Calculated properties

When PbMg(CO3)2 [R-3, No. 148] is calculated with r2SCAN meta-GGA, the conduction-band density-of-states effective mass is 4.8 mₑ, the 300 K effective density of conduction-band states N_C is 2.7e+20 per cm³, the splitting between the lowest and second-lowest conduction bands is 0.77 eV, the m_h* is 4.3 mₑ, the hole DOS mass m_dh is 16 mₑ and the valence-band effective DOS at 300 K is 1.6e+21 per cm³.

We ran r²SCAN+rVV10 on YMgInCl6 [P-31c, No. 163] and found that its conduction-band density-of-states effective mass is 7.2 mₑ, its 300 K effective density of conduction-band states N_C is 4.9e+20 per cm³, its splitting between the lowest and second-lowest conduction bands is 0.00 eV, its m_h* is 1.0 mₑ, its hole DOS mass m_dh is 1.0 mₑ and its valence-band effective DOS at 300 K is 2.6e+19 per cm³.

When Y6FeBr10 [P-1] is calculated with r²SCAN+rVV10, the conduction-band density-of-states effective mass is 2.1 mₑ, the 300 K effective density of conduction-band states N_C is 7.5e+19 per cm³, the separation between the lowest conduction band and the next one of the same spin is 0.17 eV, the spin splitting between the conduction band edges is 0.79 eV, the m_h* is 5.9 mₑ and the hole DOS mass m_dh is 3.7 mₑ.

We ran r²SCAN+rVV10 on C14H14N4 [P-1, No. 2] and found that its conduction-band density-of-states effective mass is 7.2 mₑ, its 300 K effective density of conduction-band states N_C is 4.9e+20 per cm³, its splitting between the lowest and second-lowest conduction bands is 0.02 eV, its m_h* is 8.9 mₑ, its hole DOS mass m_dh is 9.4 mₑ and its valence-band effective DOS at 300 K is 7.3e+20 per cm³.

When Rb3CaF6 [P-1, No. 2] is calculated with r2SCAN meta-GGA, the conduction-band density-of-states effective mass is 8.6 mₑ, the 300 K effective density of conduction-band states N_C is 6.3e+20 per cm³, the m_h* is 5.7 mₑ, the hole DOS mass m_dh is 10 mₑ, the valence-band effective DOS at 300 K is 8.1e+20 per cm³ and the energy separation to the next valence band of the same spin is 0.01 eV.

When RbBiIF3 [C2/m, No. 12] is calculated with r2SCAN meta-GGA, the conduction-band density-of-states effective mass is 6.6 mₑ, the 300 K effective density of conduction-band states N_C is 4.3e+20 per cm³, the splitting between the lowest and second-lowest conduction bands is 0.15 eV, the m_h* is 0.96 mₑ, the hole DOS mass m_dh is 2.8 mₑ and the valence-band effective DOS at 300 K is 1.2e+20 per cm³.

We ran r2SCAN meta-GGA on K2Sn(NH2)6 [R-3, No. 148] and found that its conduction-band density-of-states effective mass is 0.45 mₑ, its 300 K effective density of conduction-band states N_C is 7.7e+18 per cm³, its splitting between the lowest and second-lowest conduction bands is 2.59 eV, its m_h* is 7.7 mₑ, its hole DOS mass m_dh is 12 mₑ and its valence-band effective DOS at 300 K is 1.1e+21 per cm³.

We ran r²SCAN+rVV10 on Cs2CaAt2Cl2 [I4/mmm, No. 139] and found that its conduction-band density-of-states effective mass is 0.30 mₑ, its 300 K effective density of conduction-band states N_C is 4.2e+18 per cm³, its splitting between the lowest and second-lowest conduction bands is 0.10 eV, its m_h* is 1.9 mₑ, its hole DOS mass m_dh is 3.3 mₑ and its valence-band effective DOS at 300 K is 1.5e+20 per cm³.